{"formula": "C2H6IBi", "sg": "Pbca", "xc": "optB88-vdW", "calculated direct gap Eg,dir [eV]": 2.619}
{"formula": "Ge2SeTe", "sg": "P4/mmm, no. 123", "xc": "PET-OMat-S (machine-learned potential)", "E_f [eV/atom]": -0.11}
{"formula": "Ga7AlTeSe7", "sg": "P3m1", "case": "at 4 GPa", "xc": "r2SCAN+D3(BJ)", "atomic volume [Å^3/atom]": 23.0}
{"formula": "Ba4AsBr5", "sg": "Immm", "xc": "MACE-MPA-0 (machine-learned potential)", "bulk modulus B0 [GPa]": 20}
{"formula": "Fe4Rh5Zn", "sg": "P4/mmm", "xc": "DFT-r2SCAN", "atomic volume [Å^3/atom]": 13.4}
{"formula": "ScInSeTe2", "sg": "R3m, no. 160", "xc": "rev-vdW-DF2", "atomic volume [Å^3/atom]": 28.6}
{"formula": "InPS3", "sg": "Immm, no. 71", "xc": "DFT (LDA)", "remark": "doubtful: it relaxed to a cell whose proportions differ from the given one's by over 8%", "calculated direct gap Eg,dir [eV]": 1.284}
{"formula": "KH3NBr", "sg": "P2_1, no. 4", "xc": "DFT-PBEsol", "average distance from the K site to its first coordination shell [Å]": 2.776}
{"formula": "ZrMoNi2Ge4", "sg": "P4mm", "xc": "DFT-r2SCAN", "atomic volume [Å^3/atom]": 15.1}
{"formula": "Cu2HfSSe2", "sg": "C2/m", "case": "+2.4% uniaxial strain along [010]", "xc": "MACE-MPA-0 (machine-learned potential)", "atomic volume [Å^3/atom]": 21.1}
{"formula": "ZnAu2Ga", "sg": "P6_3/mmc, no. 194", "case": "at 7.5 GPa", "xc": "DFT-PBEsol", "electronic density of states near the Fermi level (within about 0.2 eV) [states/eV per atom]": 0.187}
{"formula": "Ag4TeO4S", "sg": "P213", "case": "at 10 GPa", "xc": "DFT-PBEsol", "effective mass of electrons [m0]": 0.34}
{"formula": "MgCd7SeTe7", "sg": "Pmm2, no. 25", "xc": "M06", "calculated direct gap Eg,dir [eV]": 1.974}
{"formula": "Ti6Ge2Pt", "sg": "P-62m", "xc": "PET-MAD-S 1.6 (machine-learned potential)", "E_f [eV/atom]": -0.66}
{"formula": "Hf4ZrSSe9", "sg": "P3m1, no. 156", "xc": "r2SCAN+D3(BJ)-ATM", "atomic volume [Å^3/atom]": 25.2}
{"formula": "HfTi5Sn4", "sg": "P4/m", "case": "+1.5% biaxial strain in the (001) plane, other dimensions held", "xc": "r2SCAN-L", "electronic density of states near the Fermi level (within about 0.2 eV) [states/eV per atom]": 0.943}